Computed values

With hybrid DFT (HSE06), we obtain for triclinic Sr$_{2}$AgZnF$_{8}$ [P-1, no. 2] an electronic dielectric constant of 2.33, a refraction index of 1.53, a birefringence Δn of 0.129, a sub-gap reflectivity R of 0.044 and an electronic polarizability α$_{e}$ of 13.2 Å³ per formula unit.
Calculations on trigonal MoNiP$_{8}$ [P-31c, no. 163] with DFT (r2SCAN) yield an average on-site IFC (Mo) of 172 N/m, an average on-site IFC (Ni) of 220 N/m and an average on-site IFC (P) of 200 N/m.